DFT results

[r2SCAN] Ni6Y2B (#225), (111) facet, 4.5 Å thick film: WF = 3.24 eV
[HSE06] CaNiPN (P4/nmm), (100) surface, 9.0 Å film: WF = 3.22 eV
[r2SCAN+SOC] Sn2Nb (#139), (100) facet, 3.6 Å thick film: WF = 4.35 eV
[r2SCAN+SOC] Zr8Au (I4/mmm), (001) surface, 6.3 Å film: WF = 3.72 eV
[PBEsol] Cu2SiTe3 (Cc), (010) surface, 6.2 Å film: WF = 5.08 eV
[r2SCAN+rVV10] CrTi2 (#139), (101) facet, 14.5 Å thick film: WF = 3.57 eV
[r2SCAN] Rh3RuHf4 (#139), (100) facet, 4.5 Å thick film: WF = 3.97 eV
[PBEsol] Ni2Ca2Ge, (100)-cut slab, ca. 9 Å thick, in the ordered crystal's own setting, outermost Ca sites occupied by Ba: WF = 1.97 eV
[HSE06] Al2Ni3Co2 (#12), (110) facet, 9.8 Å thick film (remark: doubtful: the run may have ended in a false, metastable or unconverged electronic or spin state): WF = 4.03 eV
[PBEsol] TiV5 (Cmmm), (100) surface, 4.3 Å film: WF = 4.40 eV
[PBEsol] Au6In2Sn (C2/m), (100) surface, 4.3 Å film (remark: doubtful): WF = 4.31 eV
[HSE12] AuPd5 (#12), (100) facet, 6.8 Å thick film: WF = 5.48 eV
[LDA] Cu2Mg2Ca, (010)-cut slab, around 9 Å in thickness, indices relative to the ordered structure's axes: WF = 3.43 eV
[PBEsol] La2Fe2O3S2 (I4/mmm), (100) surface, 7.9 Å film: WF = 3.49 eV
[r2SCAN] PtMo2Nb (#40), (110) facet, 10.2 Å thick film: WF = 4.33 eV
[PBEsol] PtLa2Se (#194), (11-20) facet, 8.2 Å thick film: WF = 3.04 eV
[r2SCAN+D3(BJ)] Sn3NbS8 (#10), 2D sheet, 2 layers thick: WF = 5.80 eV
[PBEsol] PtIrLaSi2 (#129), (100) facet, 6.3 Å thick film: WF = 4.07 eV
[MS-PBEl] MgTaPt2, (110) film, about 12 Å thick: WF = 4.41 eV
[LDA] U2AsN2 (P-3m1), (11-20) surface, 3.8 Å film: WF = 3.27 eV
[r2SCAN] ZnRh2Sr, (11-20)-cut slab, ca. 11 Å thick, in the ordered crystal's own setting, outermost Rh sites occupied by Ru: WF = 3.82 eV
[PBEsol] CoTi2S4 (C2/m), (010) surface, 8.3 Å film (remark: doubtful): WF = 4.89 eV
[GAM] CuAg4 (#129), (101) facet, 11.3 Å thick film (remark: doubtful): WF = 4.08 eV
[r2SCAN] PtY2As2 (#186), (10-10) facet, 14.7 Å thick film: WF = 3.35 eV
[PBEsol] Mn2HfP2, (100)-cut slab, ca. 8 Å thick, in the ordered crystal's own setting, outermost Mn sites occupied by Re: WF = 4.68 eV
[SCAN+rVV10] In3Se4, neutral In vacancy (VIn) (6-fold site) in a sheet, 28-atom simulation cell (remark: doubtful): WF = 5.78 eV
[r2SCAN] PtCoFe (#107), (100) facet, 4.0 Å thick film: WF = 4.51 eV
[SOGGA] Hf4Zr2CN5 (C2/m), (010) surface, 9.6 Å film: WF = 3.04 eV
[LDA] Nb2PtS4Se2 (#12), 2D sheet, 2 layers thick: WF = 5.51 eV
[WC+SOC] HfSbTe (#71), (100) facet, 9.6 Å thick film: WF = 4.29 eV
[r2SCAN] SnAuAs (#156), (11-20) facet, 9.8 Å thick film: WF = 4.74 eV
[r2SCAN+SOC] IrNb8 (#139), (100) facet, 19.4 Å thick film: WF = 3.70 eV